Calculated properties

RPBE//r2SCAN+rVV10 gives the etch step (*Ge)(*GeH)2GeH + Br(g) → (*Ge)(*GeH)2Ge• + HBr(g) (Br• taking H) on (110) surface of germanium with every outermost atom terminated by a single hydrogen atom (1.36 nm² supercell) (remark: r2SCAN+rVV10 missed its lab check on barriers; a barrierless path may exist; a higher saddle may lie on the way; a lower path may exist; other bonds change too; semilocal DFT tends to lower or remove radicals' barriers; the etchant has already bound at the start; the saddle covers only part of the step; the saddle may be that of another motion) a reverse activation barrier with respect to the adsorbed final state of 0.43 eV.

r2SCAN+rVV10 predicts that a Si dangling bond (backed by three Si, a centre of the Pb family) near the interface of SiO₂ on fully strained Si₀.₇₅Ge₀.₂₅(110) (a∥ = a_Si) (0.7 Å into the Si0.75Ge0.25 from interface 2, total charge 0, reaction: Si-H + HF → Si-F + H2) (remark: one path at one site in one model; an end point may not be fully relaxed; the products have a lower arrangement; not checked against measurements) has an activation energy for the reverse reaction, Ea,r of 1.21 eV and a ΔE = E_final − E_initial of 0.10 eV.

r2SCAN+rVV10 gives the etch step (*NH)2(*O)Si(OH) + HCl(g) → (*NH)2SiCl(OH) + *OH (HCl breaking the Si-O back bond) on amorphous Si₂N₂O surface bearing 1.7 NH₂ groups, 3.4 OH groups and 3.4 NH groups per square nanometer (site: Si, initial bonds: O 1.62 Å, O 1.66 Å, N 1.70 Å, N 1.73 Å, bond broken: 1.66 Å, cell area: 1.18 nm²) (remark: this method missed its lab check on barriers; a higher saddle may lie on the way; its edge-sharing tetrahedra may be unusually reactive; one patch of a glass that a learned potential made; one site of one small amorphous model; the saddle covers only a later part of the step; the saddle covers only part of the step; the surface is metastable, as it has a lower form) a ΔE‡_rev of 0.98 eV.

hybrid DFT (HSE06) gives a Si•(Si₂Ge) dangling bond near the HfO₂/SiO₂/Si₀.₇₅Ge₀.₂₅(001) interface with the Si₀.₇₅Ge₀.₂₅ held to the Si in-plane lattice (0.4 Å into the Si0.75Ge0.25 from interface 1, the upper (001) face of Si0.75Ge0.25 against SiO2, total charge -1, reaction: Si-H → H in one of that atom's back bonds) (remark: one path at one site in one model; the bonds that change differ from those named; this method missed its lab check) an activation energy for the reverse reaction, Ea,r of 0.33 eV.

HSE06-D3(BJ)//r2SCAN+rVV10 with a ωB97M-V cluster correction gives the etch step (*NH)SiF2(CH3) + HCl(g) → *NH2 + SiClF2(CH3)(g) (HCl breaking the last Si-N back bond) on α-cristobalite SiO2(101) with 4.9 single silanols per nm² (1.63 nm² cell) (remark: r2SCAN+rVV10 missed its lab check on barriers; a higher saddle may lie on the way; the saddle covers only a later part of the step; the saddle covers only part of the step) a reverse activation barrier with respect to the adsorbed final state of 0.57 eV.

DFT (r2SCAN) predicts that a non-defective Si–O linkage near the a-SiO₂/a-InGaZnO₄ heterointerface (model 2) (0.8 Å into the amorphous SiO2 from interface 2, total charge 0, reaction: Si-O + H2 → Si-H + H-O) (remark: one path at one site in one model; the climb out of an intermediate well exceeds this barrier; more than one step, with one saddle converged; not checked against measurements) has an activation energy for the reverse reaction, Ea,r of 0.24 eV.

HISS predicts that an As dangling-bond defect (two Ga back bonds) in the near-interface region of the Al2O3/GaAs(001) stack with As-terminated GaAs (0.7 Å into the GaAs from interface 1, the upper As-terminated (001) face of GaAs against Al2O3, total charge 0, reaction: As-H → H in one of that atom's back bonds) (remark: one path at one site in one model; the bonds that change differ from those named; the products have a lower arrangement; not checked against measurements) has an activation energy for the reverse reaction, Ea,r of 0.08 eV and a ΔE = E_final − E_initial of 1.62 eV.

r2SCAN+rVV10 gives the etch step (*N)GeF3 + HF(g) → *NH + GeF4(g) (HF breaking the last Ge-N back bond; once the site has reacted with 2 HF; Ge in place of the reacting Si atom; the site also has a dative bond to *NH; the site also has a dative bond to *NH2) on β-Si3N4(0001) with 6.0 NH2 and 6.0 NH per nm² (1.50 nm² cell) (remark: this method missed its lab check on barriers; a higher saddle may lie on the way; other bonds change too; the by-product is still bonded; the reference surface relaxed to a lower form) a reverse activation barrier with respect to the adsorbed final state of 1.85 eV.

rev-vdW-DF2//r2SCAN+rVV10 predicts that the reaction Si2H6(g) → Si2H5* + H* (dissociative adsorption; Si2H5 goes to the Ge atom and H to the B atom) at the two atoms of one dimer (bare Ge and bare B) on clean Ge(001)-(2×1) surface (surface cell area 2.56 nm²) (remark: r2SCAN+rVV10 missed its lab check on barriers; a barrierless path may exist; one fragment hasn't reached its own site; other bonds change too) has a backward reaction barrier of 0.42 eV.

r2SCAN+rVV10 predicts that an interfacial O vacancy in the GeO₂/Ge(001) model 2 (1.5 Å into the Ge from interface 1, total charge 0, reaction: Ge-Ge + H2O → Ge-OH + H-Ge) (remark: one path at one site in one model; the products have a lower arrangement; not checked against measurements) has an activation energy for the reverse reaction, Ea,r of 0.62 eV and a ΔE = E_final − E_initial of 1.49 eV.

r2SCAN+rVV10 gives the etch step *Zr + *OH + HF(g) + NH3(g) → *Zr-F + H2O(g) + NH3(g) (HF turning OH into H2O, with NH3 as the proton's relay) on hydroxylated m-ZrO₂(001), bridging OH 7.5 nm⁻² (1.07 nm² supercell) (remark: not checked against measurements; a higher saddle may lie on the way; a lower path may exist; the saddle covers only a later part of the step; the saddle covers only part of the step) a reverse activation barrier measured from an intermediate state of 0.01 eV.

RPBE//r2SCAN+rVV10 predicts that the etch step (*C)Si(OH)3 + H2O(g) → *CH + Si(OH)4(g) (H2O breaking the last Si-C back bond; once the site has reacted with 2 H2O) on 4H-SiC(0001), with one H on each top Si atom (0.98 nm² cell) (remark: r2SCAN+rVV10 missed its lab check on barriers; may include the relief of strain in an etched pit; on the hexagonally stacked one of this polytype's two terraces) has a reverse activation barrier with respect to the adsorbed final state of 4.86 eV.

HSE06-D3(BJ)//r2SCAN+rVV10 gives the ligand transfer Cl* + Htfac → tfac* + HCl (tfac = trifluoroacetylacetonate), which hands tfac to a top Hf atom (originally bonded to 4 O and 3 Cl) on Cl-terminated (1̄11) surface of monoclinic HfO₂ with 9.2 Cl atoms per nm² (surface unit cell of 1.31 nm²) (remark: r2SCAN+rVV10 missed its lab check on barriers; a far lower form of the product probably exists; a higher saddle may lie on the way; a lower path may exist; includes the strain of a crowded layer) a reverse barrier height referenced to the adsorbed products of 0.75 eV.

HISS predicts that missing N atom near the interface of an Al₂O₃ film on Al₀.₂₅Ga₀.₇₅N(0001) (6.1 Å into the Al0.25Ga0.75N from interface 2, the N face, (000-1), of Al0.25Ga0.75N against Al2O3, total charge +1, reaction: the N vacancy + H2 → 2 H on its cations) (remark: one path at one site in one model; the H2 is bound to the site; more than one step, with one saddle converged; not checked against measurements) has an activation energy for the reverse reaction, Ea,r of 2.06 eV.

HSE06-D3(BJ)//r2SCAN+rVV10 predicts that the etch step *La + *OH + HF(g) → *La-F + H2O(g) (HF turning OH into H2O) on hydroxylated hexagonal La2O3(0001), with 10.0 OH per nm² (1.20 nm² supercell) (remark: not checked against measurements; a higher saddle may lie on the way; the saddle covers only a later part of the step; the saddle covers only part of the step; the surface has many forms, and lower ones may exist; the surface is metastable, as it has a lower form) has a reverse activation barrier with respect to the adsorbed final state of 0.07 eV.

r2SCAN+rVV10 predicts that a regular Si-O bond near the interface of amorphous SiO₂ on β-Ga₂O₃(2̄01) (1.7 Å into the amorphous SiO2 from interface 1, total charge 0, reaction: Si-O + H2 → Si-H + H-O) (remark: one path at one site in one model; the bonds that change differ from those named; an end point may not be fully relaxed; more than one step, with one saddle converged; not checked against measurements) has an activation energy for the reverse reaction, Ea,r of 1.58 eV.

r2SCAN+rVV10 gives the etch step (*Si)3SiH + Br(g) → (*Si)3Si• + HBr(g) (Br• taking H) on Si(111), with one H on each top Si atom (1.15 nm² cell) (remark: this method missed its lab check on barriers; a barrierless path may exist; semilocal DFT tends to lower or remove radicals' barriers; the product is barely a minimum; the saddle may be that of another motion) a reverse activation barrier with respect to the adsorbed final state of 0.00 eV and an overall energy barrier (largest increase from any state to a subsequent one, including desorption) of 0.30 eV.

r2SCAN+rVV10 predicts that the etch step *Ga + *NH2 + HBr(g) → *Ga-Br + NH3(g) (HBr turning NH2 into NH3) on GaN(0001) with NH₂ (θ = 0.75) and NH₃ (θ = 0.25) coadsorbed on separate surface Ga atoms (surface unit cell of 1.05 nm²) (remark: not checked against measurements; a higher saddle may lie on the way; the polar slab has an unscreened field; the saddle covers only a later part of the step; the saddle covers only part of the step; the saddle may be that of another motion) has a reverse barrier height referenced to the adsorbed products of 0.87 eV.

LC-ωPBE predicts that a near-interface Si dangling bond with three Si back-bonds at HfO₂/Si(001) (0.6 Å into the Si from interface 1, the upper (001) face of Si against HfO2, total charge 0, reaction: Si• + NH3 → Si-NH2 + H) (remark: one path at one site in one model; the bonds that change differ from those named; the released atom ends up bonded, not free; the products have a lower arrangement; not checked against measurements) has an activation energy for the reverse reaction, Ea,r of 0.84 eV.

HISS gives an O vacancy near the interface of amorphous Al₂O₃ on one-layer MoS₂ (6.2 Å into the amorphous Al2O3 from interface 1, total charge 0, reaction: the O vacancy + H2 → 2 H on its cations) (remark: one path at one site in one model; may include a change elsewhere in the stack; more than one step, with one saddle converged; not checked against measurements) an activation energy for the reverse reaction, Ea,r of 3.20 eV.

RPBE//r2SCAN+rVV10 gives the etch step *OH + *OH → *O + H2O(g) (H2O forming from OH and a neighbouring OH; once the site has reacted with 2 HF) on RuO₂ (110) surface, no adsorbates (surface unit cell of 1.18 nm²) (remark: not checked against measurements; its electronic state is in doubt; other bonds change too; r2SCAN+rVV10's magnetism here may be an artefact; the initial surface may have a lower form) a reverse barrier height referenced to the adsorbed products of 1.13 eV.

r2SCAN+rVV10 gives the reaction MoOCl4 → MoOCl3* + Cl* (dissociative adsorption) on clean Pt(111) (surface cell area 1.07 nm²) (remark: this method missed its lab check on barriers; a barrierless path may exist; a higher saddle may lie on the way; its electronic state is in doubt; the path was followed in a higher electronic state; the saddle covers only a later part of the step; the saddle covers only part of the step) a backward reaction barrier of 0.33 eV.

rev-vdW-DF2//r2SCAN+rVV10 gives the reaction O-H* + Ti(C5Me5)(OMe)3 → O-Ti(C5Me5)(OMe)2* + MeOH (first ligand exchange) on hydroxylated α-Al₂O₃ (0001) with a bridging OH density of 15.3 nm⁻² (1.37 nm² surface cell) (remark: r2SCAN+rVV10 missed its lab check on barriers; other bonds change too) a reverse activation barrier Ea,r with respect to the adsorbed products of 0.94 eV.

DFT (r2SCAN) predicts that a C adatom sitting over a second-layer C, with a dangling bond and three Si back-bonds, near the SiO₂ interface on polar 4H-SiC faces (0.5 Å into the amorphous SiO2 from interface 1, the Si face, (0001), of 4H-SiC against SiO2, total charge 0, reaction: among the atoms of C• + H2O, a step that breaks Si-C and O-H and forms C-H) (remark: one path at one site in one model; a more direct path may be much lower; not checked against measurements) has an activation energy for the reverse reaction, Ea,r of 3.30 eV.